Computed values

At the r²SCAN level, the YAs/InAs(100) interface shows an interface energy per unit area of 0.926 J/m^2.
At the r²SCAN level, the Ho/ZnSe(110) interface shows an interface energy per unit area of -4.43 J/m^2.
At the r²SCAN level, the Ru/Ga2AsP(110) interface shows an interface energy per unit area of 1.34 J/m^2.
According to r²SCAN, Ag on Ga2AsP(001) has an interface energy per unit area of 0.950 J/m^2.
At the r²SCAN level, Be on Ga2AsSb(001) shows an interface energy per unit area of 1.43 J/m^2.
At the r²SCAN level, the Sr/InP(100) interface shows an interface energy per unit area of -2.34 J/m^2.
According to r²SCAN, the TiC/InGaP2(110) interface has an interface energy per unit area of 0.539 J/m^2.
According to r²SCAN, MoSi2 on ZnSe(110) has an interface energy per unit area of 2.03 J/m^2.
At the r²SCAN level, the Ti/Ga2AsP(110) interface shows an interface energy per unit area of -1.23 J/m^2.
According to r²SCAN, the RhSi/CdTe(110) interface has an interface energy per unit area of 1.36 J/m^2.
According to r²SCAN, the Sn/InGaP2(110) interface has an interface energy per unit area of 0.508 J/m^2.
At the r²SCAN level, the Ti/CdZnTe2(110) interface shows an interface energy per unit area of 0.215 J/m^2.
At the r²SCAN level, the Ho/GaAs(110) interface shows an interface energy per unit area of -3.63 J/m^2.
At the r²SCAN level, the Sc/Ge(111) interface shows an interface energy per unit area of -3.54 J/m^2.
At the r²SCAN level, the Hf/GaP(100) interface shows an interface energy per unit area of -1.46 J/m^2.
According to r²SCAN, the K/Ga2AsP(110) interface has an interface energy per unit area of -0.111 J/m^2.
At the r²SCAN level, the NbSi2/Ge(110) interface shows an interface energy per unit area of 1.28 J/m^2.
According to r²SCAN, the Hf/AlGaSb2(110) interface has an interface energy per unit area of 0.202 J/m^2.
According to r²SCAN, CoSi2 on In2AsP(001) has an interface energy per unit area of 1.57 J/m^2.
At the r²SCAN level, the Au/ZnS(001) interface shows an interface energy per unit area of 0.952 J/m^2.
At the r²SCAN level, the Ho/Ga2AsSb(001) interface shows an interface energy per unit area of -3.88 J/m^2.
At the r²SCAN level, the Re/AlP(110) interface shows an interface energy per unit area of 1.46 J/m^2.
According to r²SCAN, the EuSi2/Si(100) interface has an interface energy per unit area of 1.22 J/m^2.
According to r²SCAN, the CoSi2/GaP(100) interface has an interface energy per unit area of 1.20 J/m^2.
According to r²SCAN, the LaSi2/InAlAs2(110) interface has an interface energy per unit area of -0.147 J/m^2.
According to r²SCAN, the Ho/CdTe(110) interface has an interface energy per unit area of -2.01 J/m^2.
At the r²SCAN level, the ReSi/Si(111) interface shows an interface energy per unit area of 0.809 J/m^2.
At the r²SCAN level, CoSi on AlAs(110) shows an interface energy per unit area of 1.81 J/m^2.
According to r²SCAN, the Zr/Si(110) interface has an interface energy per unit area of -1.91 J/m^2.
According to r²SCAN, the Rh/BeTe(001) interface has an interface energy per unit area of 0.349 J/m^2.
According to r²SCAN, the Cr/InAlP2(110) interface has an interface energy per unit area of 1.44 J/m^2.
According to r²SCAN, the Ru2Si/ZnSe(110) interface has an interface energy per unit area of 1.02 J/m^2.